DFT results

a-InGaZnO<sub>4</sub> (low density, 5.24 g/cc), O atom (neighbours Ga at 1.87 Å (which has 4 O), In at 2.06 Å (4 O), Zn at 2.14 Å (4 O); 2.46 Å from the defect) at an O vacancy (charge +2; the missing O was bonded to 2 Ga and 1 Zn; nearest metals Zn at 1.7 Å, Ga at 2.6 Å, Ga at 2.8 Å, Ga at 3.6 Å and Ga at 3.7 Å) by LAK with a full core hole on r2SCAN geometries (remark: such values missed their lab check; a learned potential made the glass; includes a lasting rearrangement of the glass) => O K-edge absorption onset shift relative to the same atom without the defect 0.04 eV, O K-edge XAS centroid shift vs. the same atom in the defect-free structure -0.54 eV